Simulation summary

## Ca4HfS12Zr3 (Pm, monoclinic)
DFT-r2SCAN results
calculated electronic band gap: 0.80 eV